| formula | symmetry | case | functional | lowest zone-center optical phonon frequency (negative if imaginary) [cm⁻¹] |
|---|---|---|---|---|
| rhombohedral antimony | #166 | - | PBEsol | 88.62 |
| ruthenium (Ru) | - | +2.25% biaxial strain in (0001), no Poisson relaxation | rev-vdW-DF2 | 185.0 |